Computed values

Q: What does transition-state theory on optB88-vdW//r²SCAN+rVV10 give for butanethiol adsorbed on (101) surface of α-cristobalite SiO2 with 4.9 single Si-OH groups per nm² (1.63 nm² cell) (remark: not checked against measurements)?
A: The Arrhenius desorption activation energy of the intact molecule at 250 °C is 0.71 eV, the base-10 logarithm of the rate constant for desorption of the intact molecule in s⁻¹ at 150 °C is 9.0, the base-10 logarithm of the rate constant for desorption of the intact molecule in s⁻¹ at 250 °C is 10.6, the base-10 logarithm of the rate constant for desorption of the intact molecule in s⁻¹ at 350 °C is 11.7 and the base-10 logarithm of the rate constant for desorption of the intact molecule in s⁻¹ at 450 °C is 12.5.